Computed values

compound & symmetry & theory & result \\
\hline
Pb$_2$ScNbO$_6$ & C2/m, #12 & DFT (PBEsol) & strong-absorption edge at α = 10 × 10⁴ cm⁻¹ 3.194 eV; power reflection coefficient at 589 nm 24.80 %; optical constant n at 589 nm 2.984; extinction coefficient at 589 nm 0.000; optical constant n at 193 nm 2.345; extinction coefficient at 193 nm 2.113 \\
SnPbSSe & Pmmn, #59 & PET-OMat-S (machine-learned potential) & lowest optical phonon frequency at Γ (imaginary shown as negative) -87.36 cm-1 \\
U$_2$SbN$_2$ & P$\bar{3}$m1, #164 & SevenNet-0 (machine-learned potential) & ΔH$_f$ -1.26 eV/atom \\
Rb$_2$Na$_2$Au$_2$SbP & Pm, #6 & DFT (r2SCAN) & m$_h$* (harmonic average over directions) 1.206 m₀; median photon energy of the optical transitions 3.228 eV \\